Formula  Space group  Functional  Remark  ΔHf [eV per atom]
ZnSiPAs  I212121  r2SCAN  -  -0.33
KSrMg4  F-43m  r²SCAN+D3(BJ)  doubtful: it includes the strain energy of another functional's geometry  0.05
InGa2AuAs4  Pmm2  MACE-MPA-0 (machine-learned potential)  -  -0.14
monoclinic Mg2Ge4Te3Se3  No. 8  LDA  doubtful: it includes the strain energy of another functional's geometry  -0.41
Ta2W3Mo2  R-3m  r²SCAN+SOC  -  -0.13
monoclinic Al3V2Nb  No. 12  optB88-vdW  -  -0.25
orthorhombic Al2In2AsBi3  No. 25  SevenNet-l3i5 (machine-learned potential)  -  -0.03
hexagonal VWTa2P4  No. 187  PBEsol  -  -0.86
hexagonal ScBC  No. 194  LDA  -  -0.78
triclinic InB3AsPSb2  No. 1  PBEsol  -  0.26
monoclinic Ga4PAs3  No. 6  PBEsol+D3  -  -0.33
orthorhombic InAuNi  No. 74  SevenNet-0 (machine-learned potential)  doubtful: it relaxed to a cell whose proportions differ from the given one's by over 8%  -0.13